Relaxed structures from a DFT study of gaseous Mg(OH)(hfac); name: (hexafluoroacetylacetonato)(hydroxo)magnesium

They can include metastable forms and fragments. An ion may have rearranged or come apart. Learned potentials proposed many of the starting structures.

The neutral form of Mg(OH)(hfac) (5 C, 6 F, 2 H, 1 Mg and 3 O atoms, singlet), relaxed in ωB97X-D3(BJ):
17
pbc="F F F"
Mg -0.201 1.14 -2.064
O -0.321 1.99 -3.599
H -0.403 2.463 -4.417
F 2.358 -2.508 -0.743
C 1.105 -2.512 -0.267
F 0.371 -3.35 -1.012
F 1.138 -2.988 0.987
C 0.51 -1.086 -0.343
O 0.462 -0.618 -1.511
C 0.091 -0.458 0.839
C -0.462 0.83 0.81
C -0.935 1.475 2.134
F -0.362 2.675 2.292
F -0.634 0.725 3.205
F -2.266 1.642 2.103
O -0.644 1.557 -0.203
H 0.192 -0.978 1.788

The cation of Mg(OH)(hfac) (5 C, 6 F, 2 H, 1 Mg and 3 O atoms, charge +1, doublet), relaxed in ωB97X-D3(BJ):
17
pbc="F F F"
Mg -0.458 1.103 -2.208
O -0.777 1.85 -3.732
H -0.95 2.263 -4.571
F 2.42 -2.288 0.382
C 1.254 -2.486 -0.241
F 1.446 -3.047 -1.414
F 0.471 -3.255 0.523
C 0.563 -1.101 -0.397
O 0.371 -0.638 -1.516
C 0.183 -0.411 0.84
C -0.471 0.9 0.813
C -0.855 1.514 2.19
F 0.25 1.57 2.939
F -1.736 0.69 2.766
F -1.373 2.713 2.041
O -0.729 1.509 -0.22
H 0.389 -0.888 1.804

The anion of Mg(OH)(hfac) (5 C, 6 F, 2 H, 1 Mg and 3 O atoms, charge -1, doublet), relaxed in ωB97X-D3(BJ):
17
pbc="F F F"
Mg 0.497 -0.268 -2.231
O 0.912 -0.508 -4.011
H 1.766 -0.617 -4.428
F 1.642 0.199 2.849
C 2.155 0.031 1.604
F 3.057 1.038 1.43
F 2.901 -1.108 1.654
C 1.113 -0.008 0.517
O 1.626 -0.165 -0.691
C -0.246 0.114 0.843
C -1.301 0.084 -0.081
C -2.724 0.223 0.394
F -3.488 -0.861 0.081
F -2.839 0.387 1.737
F -3.364 1.284 -0.171
O -1.204 -0.062 -1.392
H -0.503 0.238 1.894

The neutral form of Mg(hfac) (5 C, 6 F, 1 H, 1 Mg and 2 O atoms, doublet), relaxed in ωB97X-D3(BJ):
15
pbc="F F F"
Mg 2.954 0.159 -0.642
F -0.383 3.406 -0.573
C -0.816 2.223 -1.028
F -2.059 2.028 -0.562
F -0.88 2.283 -2.368
C 0.161 1.1 -0.604
O 1.354 1.309 -0.946
C -0.342 -0.013 0.085
C 0.51 -1.058 0.469
C -0.084 -2.273 1.22
F 0.483 -2.385 2.43
F -1.412 -2.174 1.392
F 0.163 -3.398 0.534
O 1.751 -1.139 0.275
H -1.402 -0.068 0.319

The cation of Mg(hfac) (5 C, 6 F, 1 H, 1 Mg and 2 O atoms, charge +1, singlet), relaxed in ωB97X-D3(BJ):
15
pbc="F F F"
Mg 2.755 0.125 -0.635
F -0.408 3.376 -0.471
C -0.813 2.236 -1.035
F -2.06 1.975 -0.648
F -0.786 2.37 -2.364
C 0.162 1.103 -0.627
O 1.369 1.323 -0.992
C -0.313 -0.014 0.073
C 0.513 -1.072 0.472
C -0.085 -2.277 1.241
F 0.513 -2.37 2.432
F -1.398 -2.142 1.421
F 0.15 -3.392 0.545
O 1.774 -1.178 0.273
H -1.373 -0.062 0.316

The anion of Mg(hfac) (5 C, 6 F, 1 H, 1 Mg and 2 O atoms, charge -1, triplet), relaxed in ωB97X-D3(BJ):
15
pbc="F F F"
Mg 2.836 0.121 -0.671
F -0.453 3.419 -0.493
C -0.799 2.206 -1.011
F -2.074 1.975 -0.603
F -0.867 2.403 -2.358
C 0.168 1.116 -0.631
O 1.408 1.357 -1.026
C -0.285 -0.012 0.068
C 0.522 -1.087 0.467
C -0.083 -2.244 1.219
F 0.473 -2.416 2.452
F -1.42 -2.125 1.424
F 0.095 -3.436 0.583
O 1.822 -1.221 0.261
H -1.344 -0.057 0.319
